Within LAK, In6ClBr5 in C2/m (remark: doubtful: it includes the strain energy of another functional's geometry) is found to have an energy of formation of -1.00 eV per atom.

GaNaP2S7 in C2 was studied in PBE, where its energy of formation equals -0.44 eV per atom.

Ge2Sb2Te5 in Cm was studied in r²SCAN, where its volume equals 31.8 Å³ per atom.

the silver selenide Ag2Se in P21/c (on the lattice of Ag2Te) was studied in r²SCAN (remark: doubtful), where its mean distance to the nearest neighbour equals 2.626 Å and its mean distance from the Se site to its 8 nearest neighbours equals 2.972 Å.